First-principles data

crystal  space group  functional  lattice vibrational free energy at 50 K [meV per atom]  lattice vibrational free energy at 100 K [meV per atom]  lattice vibrational free energy at 200 K [meV per atom]  lattice vibrational free energy at 298 K [meV per atom]  lattice vibrational free energy at 600 K [meV per atom]  lattice vibrational free energy at 1000 K [meV per atom]
B2 SrS  -  r2SCAN  25  20  -4  -39  -189  -449
KGaCl4  Pnna  r2SCAN+rVV10  29  23  -2  -37  -187  -444
MgMnGe  P4/nmm  r2SCAN  33  30  14  -13  -139  -365
Ca6TiO8  Fm-3m  r2SCAN  60  59  51  36  -49  -218
Cr3IrN  Pm-3m  r2SCAN  51  48  35  12  -96  -297
C4H6ClLiN2  Pca21  r2SCAN+rVV10  186  184  173  158  85  -51
Ca2NiTiO6  R-3  r2SCAN+U  66  65  57  42  -41  -207
ZnRhF7  Imma  r2SCAN  54  51  37  14  -93  -293